First-principles data

Within rev-vdW-DF2, the dissociation step *CC(CF3)O → *CF3CO + *C on the (211) facet of Ir (remark: this method missed its lab check) is found to have an intrinsic activation energy of the surface step, from the adsorbed reactant of 0.98 eV. Within optB88-vdW//rev-vdW-DF2, OSiO(ads) → SiO(ads) + O(ads) on the Ru(0001) surface (remark: the same calculation in rev-vdW-DF2 missed its lab check) is found to have an intrinsic activation energy of the surface step, from the adsorbed reactant of 0.73 eV. decomposition of adsorbed MoO2(C2H5)I to adsorbed MoO2I and adsorbed C2H5 on the Mo(110) surface was studied in RPBE//rev-vdW-DF2, where its intrinsic activation energy of the surface step, from the adsorbed reactant equals 0.48 eV. Within rev-vdW-DF2, the reaction CH3CH2OH* → CH3CHOH* + H* on Rh(111) (remark: this method missed its lab check) is found to have an intrinsic activation energy of the surface step, from the adsorbed reactant of 0.68 eV and a transition-state energy relative to the gas-phase reactant of -0.08 eV. Within rev-vdW-DF2, the elementary step *SiClOC(CH3)(CHC(CH3)(O)) → *acac + *SiCl over IrSi(011) (Si-terminated, cell with b < a < c) (acac: acetylacetonate) (remark: this method missed its lab check) is found to have an intrinsic activation energy of the surface step, from the adsorbed reactant of 1.25 eV. Within rev-vdW-DF2, cleavage of hydrogen from surface-bound SiH3CH3, with SiH2CH3 and H both staying adsorbed, on tetragonal MoSi2(112) terminated by silicon (remark: this method missed its lab check) is found to have an intrinsic activation energy of the surface step, from the adsorbed reactant of 0.37 eV and a transition-state energy relative to the gas-phase reactant of 0.05 eV.